{"compound": "ZrTiAl", "space_group": "P63/mmc", "method": "r2SCAN", "resistivity × MFP, worst axis [×10⁻¹⁶ Ω m²]": 14.9}
{"compound": "Ca2Pd2Bi", "space_group": "Immm", "method": "r2SCAN", "resistivity × MFP, worst axis [×10⁻¹⁶ Ω m²]": 480}
{"compound": "Y2Zn5Ga3", "space_group": "P-4m2", "method": "r2SCAN", "resistivity × MFP, worst axis [×10⁻¹⁶ Ω m²]": 16.2}
{"compound": "ReBa2O3N", "space_group": "Cmcm, orthorhombic", "method": "r2SCAN", "resistivity × MFP, worst axis [×10⁻¹⁶ Ω m²]": 182, "spin polarization of the current [%]": -21}
{"compound": "CoCuSe6", "space_group": "P-1, triclinic", "method": "r2SCAN", "resistivity × MFP, worst axis [×10⁻¹⁶ Ω m²]": 719}
{"compound": "PdNi14Fe", "space_group": "Amm2, orthorhombic", "method": "r2SCAN", "resistivity × MFP, worst axis [×10⁻¹⁶ Ω m²]": 8.95, "spin polarization of the current [%]": 71}
{"compound": "Zn6Ag3Pd", "space_group": "P2_1/m, monoclinic", "method": "r2SCAN", "resistivity × MFP, worst axis [×10⁻¹⁶ Ω m²]": 13.0}
{"compound": "Zn2Ir2CoMnTa2", "space_group": "P-4m2, tetragonal", "method": "r2SCAN", "resistivity × MFP, worst axis [×10⁻¹⁶ Ω m²]": 26.0, "spin polarization of the current [%]": 21}
{"compound": "Y4CaSb5", "space_group": "Immm, orthorhombic", "method": "r2SCAN+rVV10", "resistivity × MFP, worst axis [×10⁻¹⁶ Ω m²]": 63.2}
{"compound": "AgLa8", "space_group": "I4/mmm, tetragonal", "method": "r2SCAN", "resistivity × MFP, worst axis [×10⁻¹⁶ Ω m²]": 19.5}
{"compound": "Y4NiCu3", "space_group": "Pmm2", "method": "r2SCAN", "resistivity × MFP, worst axis [×10⁻¹⁶ Ω m²]": 28.2}
{"compound": "InZn5Cu6", "space_group": "Cmmm, orthorhombic", "method": "r2SCAN", "resistivity × MFP, worst axis [×10⁻¹⁶ Ω m²]": 9.20}
{"compound": "Pt3Hf7", "space_group": "P6_3mc, hexagonal", "method": "r2SCAN", "resistivity × MFP, worst axis [×10⁻¹⁶ Ω m²]": 31.0}
{"compound": "Sc8NSe3S3", "space_group": "R-3m, rhombohedral", "method": "r2SCAN", "resistivity × MFP, worst axis [×10⁻¹⁶ Ω m²]": 69.0}
{"compound": "Sn4Bi3", "space_group": "R-3m", "method": "r2SCAN+rVV10", "resistivity × MFP, worst axis [×10⁻¹⁶ Ω m²]": 16.8}
{"compound": "Sc2Te", "space_group": "Immm, orthorhombic", "method": "r2SCAN", "resistivity × MFP, worst axis [×10⁻¹⁶ Ω m²]": 52.2}
{"compound": "ScMnSn", "space_group": "P-62m", "method": "r2SCAN", "resistivity × MFP, worst axis [×10⁻¹⁶ Ω m²]": 136}
{"compound": "Sc8CAs3Te4", "space_group": "R-3m, rhombohedral", "method": "r2SCAN", "resistivity × MFP, worst axis [×10⁻¹⁶ Ω m²]": 43.2}
{"compound": "UNi2As2", "space_group": "P4/nmm", "method": "r2SCAN", "resistivity × MFP, worst axis [×10⁻¹⁶ Ω m²]": 35.9}
{"compound": "Zn4MgBa2Ge3", "space_group": "P-4m2, tetragonal", "method": "r2SCAN", "resistivity × MFP, worst axis [×10⁻¹⁶ Ω m²]": 67.3}
{"compound": "ZrHf2C2", "space_group": "R-3m, rhombohedral", "method": "r2SCAN", "resistivity × MFP, worst axis [×10⁻¹⁶ Ω m²]": 22.6}
{"compound": "Co5MnHf6", "space_group": "Cmmm, orthorhombic", "method": "r2SCAN", "resistivity × MFP, worst axis [×10⁻¹⁶ Ω m²]": 19.1, "spin polarization of the current [%]": 46}
{"compound": "Zn4RhLa5", "space_group": "P4/mmm, tetragonal", "method": "r2SCAN", "resistivity × MFP, worst axis [×10⁻¹⁶ Ω m²]": 29.5}
{"compound": "D019 Co3Nb", "method": "r2SCAN", "resistivity × MFP, worst axis [×10⁻¹⁶ Ω m²]": 22.2}